First-principles data

We ran DFT (PBEsol) on LaPtGe₃ in P2/m and found that its formation energy is -0.75 eV per atom. When the ordered MgSe₀.₅Te₀.₅ (11-20) surface in R3m (6.6 Å thick film) is calculated with HSE12, the valence band maximum below the vacuum level is 6.40 eV. We ran HSE06 hybrid DFT on zirconium silicate in C2/c and found that its computed energy gap is 6.00 eV. In experiments on ZrSiO4 (phase not stated), the band gap is 6.5 eV. When As substituting for Se (site 2 of 5) in TaSn4Se10 in P-3m1 (1 in 30) is calculated with optB88-vdW (remark: doubtful: it includes the strain energy of another functional's geometry), the substitutional energy is 1.42 eV. We ran revTPSS on titanium trialuminide in I4/mmm and found that its N(E) within ~0.4 eV of E_F is 0.381 states/eV per atom. We ran DFT (PBEsol) on Li_Cu× in Li₅CuO₄ in C2/m (40-atom supercell) and found that its computed largest gap near E_F is 2.138 eV and its computed energy gap between occupied and unoccupied states is 0.115 eV. When the (001) surface of CrBr2 in P42/mnm (5.6 Å film) is calculated with DFT (PBEsol) (remark: doubtful), the WF is 4.99 eV. When the Y₆In₂C (111) surface in Fm-3m (22.4 Å thick film) is calculated with HSE06 hybrid DFT, the WF is 3.66 eV.